Computed values

formula  space group  case  theory  remark  result  expt.
monoclinic Au$_{2}$CuSn$_{3}$  C2/m  -  PBEsol  -  density of states within about 0.4 eV of the Fermi level 0.355 states/eV per atom  -
monoclinic CaZrCd$_{4}$Sb$_{4}$  P2/m  -0.5% (001) biaxial strain  PBE  doubtful  density of states within about 0.2 eV of the Fermi level 0.337 states/eV per atom  -
cubic cesium lead iodide  Pm-3m  -  PBE  -  bulk modulus 15 GPa  CsPbI3 (orthorhombic Pnma): bulk modulus 27.7 GPa (298 K, synchrotron XRD)
Cd2AsCl  P3m1  -2.4% biaxial strain in the (0001) plane  PBE  -  lattice constant a 4.384 Å; lattice constant c 7.217 Å; density 4.633 g/cm³; mean distance to the nearest neighbour 2.617 Å; shortest distance from As to its first shell of neighbours 2.553 Å; longest distance from As to its first shell of neighbours 2.563 Å  -